At the derived from r2SCAN, and from the RPA on the lowest face (on RPBE's orbitals, with r2SCAN's relaxation) level, orthorhombic Ti-Pt compound TiPt2 (Immm, orthorhombic) shows a product of shear modulus and interatomic spacing divided by the surface energy in the random phase approximation of 9.7.
According to derived from r2SCAN, and from the RPA on the lowest face (on RPBE's orbitals, with r2SCAN's relaxation), Zr3Zn (I4/mmm) has a product of shear modulus and interatomic spacing divided by the surface energy in the random phase approximation of 5.92.
According to derived from r2SCAN, and from the RPA on the lowest face (on RPBE's orbitals, with r2SCAN's relaxation), B2 IrSc (Pm-3m, cubic) has a product of shear modulus and interatomic spacing divided by the surface energy in the random phase approximation of 8.9.
At the derived from r2SCAN, and from the RPA on the lowest face (on RPBE's orbitals, with r2SCAN's relaxation) level, CsCl-type FeSi shows a product of shear modulus and interatomic spacing divided by the surface energy in the random phase approximation of 16.9.
At the derived from r2SCAN+rVV10, and from the RPA on the lowest face (on RPBE's orbitals, with r2SCAN+rVV10's relaxation) level, tetragonal yttrium copper antimonide (Y2CuSb4) (P-4m2, tetragonal) shows a product of shear modulus and interatomic spacing divided by the surface energy in the random phase approximation of 13.1.
At the derived from r2SCAN, and from the RPA on the lowest face (on RPBE's orbitals, with r2SCAN's relaxation) level, tetragonal Ta-Zn-Al compound TaZn2Al (P4/mmm, tetragonal) shows a product of shear modulus and interatomic spacing divided by the surface energy in the random phase approximation of 11.7.
At the derived from r2SCAN, and from the RPA on the lowest face (on RPBE's orbitals, with r2SCAN's relaxation) level, orthorhombic Ca-Cu-Ag compound Ca2CuAg (Amm2, orthorhombic) shows a product of shear modulus and interatomic spacing divided by the surface energy in the random phase approximation of 8.4.
At the derived from r2SCAN, and from the RPA on the lowest face (on RPBE's orbitals, with r2SCAN's relaxation) level, cubic calcium boride (CaB6) (Pm-3m, cubic) shows a product of shear modulus and interatomic spacing divided by the surface energy in the random phase approximation of 9.0.
At the derived from r2SCAN, and from the RPA on the lowest face (on RPBE's orbitals, with r2SCAN's relaxation) level, FeSi-type CoSi shows a product of shear modulus and interatomic spacing divided by the surface energy in the random phase approximation of 13.5.